Computed values

CH3N(C)CH2CNCH adsorbate on Co(0001) / rev-vdW-DF2 / d(C_ads–Co_surf), shortest: 1.83 Å / d(N_ads–Co_surf), shortest: 2.20 Å / d_max(C-N) within the adsorbate: 1.46 Å / d_C–C of the adsorbed species: 1.52 Å / C-H bond length of the adsorbed species: 1.14 Å